{"compound": "NbTaNa2O6", "space_group": "Pmm2", "method": "DFT-r2SCAN", "cell length a [Å]": 3.930, "length of lattice vector b [Å]": 7.861, "c [Å]": 4.009, "calculated density [g cm⁻³]": 5.575, "average nearest-neighbor distance [Å]": 2.047, "shortest O–neighbor distance in the first coordination shell [Å]": 1.845}